{"compound": "pristine TiN(100)", "system": "reaction Ru(EtCp)(dmpd) → Ru(EtCp)* + dmpd* (Ru(EtCp)(dmpd) = (2,4-dimethylpentadienyl)(ethylcyclopentadienyl)ruthenium) at a full inhibitor layer of acetylacetone (enol) (bound by Hacac → C5H7O2* + ½ H2; 3.4 per nm²), cell footprint 1.78 nm²", "method": "r2SCAN+rVV10", "remark": "not checked against measurements; a surface atom is drawn up, over an unknown barrier; from a constrained structure, not a true saddle; its electronic state is in doubt", "apparent activation energy relative to the separated reactants [eV]": 6.58, "reaction barrier from the adsorbed state [eV]": 7.19, "ETS(inhibited) − ETS(uninhibited), each at its best site [eV]": 6.50}
{"compound": "amorphous SiO2 with 4.1 OH/nm²", "system": "reaction O-[C4H12NSi]* + Ru(EtCp)2 → O-Ru(EtCp)* + [C4H12NSi]EtCp (Ru(EtCp)2 = bis(ethylcyclopentadienyl)ruthenium) at a full inhibitor layer of bis(dimethylamino)dimethylsilane (bound by SiMe2(NMe2)2 + H* → SiC4H12N* + C2H7N; 2.1 per nm²), less one molecule per cell,, cell footprint 1.45 nm²", "method": "ωB97M-V//r2SCAN+rVV10", "remark": "not checked against measurements; a higher saddle may lie on the way; an unconfirmed saddle; one patch of a glass that a learned potential made; the reference layer relaxed to a lower form; the slab has a lower form", "apparent activation energy relative to the separated reactants [eV]": 3.02, "reaction barrier from the adsorbed state [eV]": 4.14}
{"compound": "amorphous Si3N4 with 4.3 NH2 and 4.3 NH per nm²", "system": "reaction [C5H9O2]* + MoO2Cl2 → Cl* + [C5H9O2]MoO2Cl at a full inhibitor layer of pivalic acid (bound by tBuCOOH + NH2* → C5H9O2* + NH3; 3.4 per nm²), 1.16 nm² cell", "method": "optB88-vdW//r2SCAN+rVV10", "remark": "not checked against measurements; a higher saddle may lie on the way; an unconfirmed saddle; its edge-sharing tetrahedra may be unusually reactive; one patch of a glass that a learned potential made; the slab has a lower form", "apparent activation energy relative to the separated reactants [eV]": 1.83, "reaction barrier from the adsorbed state [eV]": 2.25}
{"compound": "clean (111) facet of Cu", "system": "reaction Ru(tmm)(CO)3 → Ru(CO)3* + tmm* (Ru(tmm)(CO)3 = tricarbonyl(trimethylenemethane)ruthenium) at a full inhibitor layer of hexanethiol (bound by HexSH → C6H13S* + ½ H2; 6.1 per nm²), cell footprint 1.48 nm²", "method": "optB88-vdW//r2SCAN+rVV10", "remark": "not checked against measurements; from a constrained structure, not a true saddle; the inhibitors move aside, over an unknown barrier", "apparent activation energy relative to the separated reactants [eV]": 7.84, "reaction barrier from the adsorbed state [eV]": 8.21, "ETS(inhibited) − ETS(uninhibited), each at its best site [eV]": 7.95}
{"compound": "amorphous TiO2 with 4.1 OH/nm²", "system": "reaction O-H* + HfCl4 → O-HfCl3* + HCl at a full inhibitor layer of trimethoxy(propyl)silane (bound by Si(nPr)(OMe)3 + H* → SiC5H13O2* + CH4O; 2.0 per nm²), less one molecule per cell,, cell footprint 1.46 nm²", "method": "r2SCAN+rVV10", "remark": "not checked against measurements; an unconfirmed saddle; one patch of a glass that a learned potential made", "apparent activation energy relative to the separated reactants [eV]": -1.21, "reaction barrier from the adsorbed state [eV]": 0.61, "ETS(inhibited) − ETS(uninhibited), each at its best site [eV]": 0.26}
{"compound": "amorphous Al2O3 with 7.2 OH/nm²", "system": "reaction MoOF4 → MoOF3* + F* at a full inhibitor layer of bis(dimethylamino)dimethylsilane (bound by SiMe2(NMe2)2 + H* → SiC4H12N* + C2H7N; 1.8 per nm²), cell footprint 1.11 nm²", "method": "optB88-vdW//r2SCAN+rVV10", "remark": "not checked against measurements; one patch of a glass that a learned potential made; the slab has a lower form; the top may be a constrained point on the way into the layer", "apparent activation energy relative to the separated reactants [eV]": -0.35, "ETS(inhibited) − ETS(uninhibited), each at its best site [eV]": 0.19}
{"compound": "clean (110) facet of W", "system": "reaction Ta(NMe2)5 → Ta(NMe2)4* + NMe2* (Ta(NMe2)5 = pentakis(dimethylamido)tantalum) at a full inhibitor layer of (dimethylamino)trimethylsilane (bound by SiMe3(NMe2) → SiC5H14N* + ½ H2; 2.0 per nm²), less one molecule per cell,, cell footprint 1.48 nm²", "method": "optB88-vdW//r2SCAN+rVV10", "remark": "not checked against measurements; the top may be a constrained point on the way into the layer", "apparent activation energy relative to the separated reactants [eV]": -0.42, "ETS(inhibited) − ETS(uninhibited), each at its best site [eV]": 1.53}
{"compound": "clean (0001) facet of Ru", "system": "reaction Ru(chd)(CO)3 → C9H7O3Ru* + H* (by C-H scission; Ru(chd)(CO)3 = tricarbonyl(1,3-cyclohexadiene)ruthenium) at a full inhibitor layer of 3-hexyne (bound by hexyne → C6H9* + ½ H2; 3.2 per nm²), cell footprint 1.57 nm²", "method": "optB88-vdW//r2SCAN+rVV10", "remark": "not checked against measurements; an unconfirmed saddle; the inhibitors move aside, over an unknown barrier", "apparent activation energy relative to the separated reactants [eV]": 1.52, "reaction barrier from the adsorbed state [eV]": 2.12, "ETS(inhibited) − ETS(uninhibited), each at its best site [eV]": 3.66}
{"compound": "clean (110) facet of Mo", "system": "reaction MoCl5 → MoCl4* + Cl* at a full inhibitor layer of butanoic acid (bound by nPrCOOH → C4H7O* + O* + ½ H2; 3.9 per nm²), less one molecule per cell,, cell footprint 1.54 nm²", "method": "r2SCAN+rVV10", "remark": "not checked against measurements; other bonds change too", "apparent activation energy relative to the separated reactants [eV]": -3.19, "ΔE, separated reactants → adsorbed products [eV]": -3.71}
{"compound": "amorphous HfO2 with 6.7 OH/nm²", "system": "reaction [CH3O3S]* + Hf(NMe2)4 → NMe2* + [CH3O3S]Hf(NMe2)3* (Hf(NMe2)4 = tetrakis(dimethylamido)hafnium) at a full inhibitor layer of methanesulfonic acid (bound by MeSO3H + OH* → CH3SO3* + H2O; 4.2 per nm²), less one molecule per cell,, cell footprint 1.19 nm²", "method": "ωB97M-V//r2SCAN+rVV10", "remark": "not checked against measurements; from a constrained structure, not a true saddle; one patch of a glass that a learned potential made; the reference layer relaxed to a lower form", "apparent activation energy relative to the separated reactants [eV]": -0.49, "reaction barrier from the adsorbed state [eV]": 0.52}
{"compound": "hydroxylated m-ZrO2(-111) with 4.5 bridging OH/nm²", "system": "reaction O-H* + MoCl5 → O-MoCl4* + HCl at a full inhibitor layer of butylphosphonic acid (bound by BuPO3H2 + OH* → PC4H10O3* + H2O; 4.5 per nm²), less one molecule per cell,, cell footprint 1.33 nm²", "method": "optB88-vdW//r2SCAN+rVV10", "remark": "not checked against measurements; an unconfirmed saddle; the reference layer relaxed to a lower form", "apparent activation energy relative to the separated reactants [eV]": 0.76, "reaction barrier from the adsorbed state [eV]": 1.67, "ETS(inhibited) − ETS(uninhibited), each at its best site [eV]": 2.64}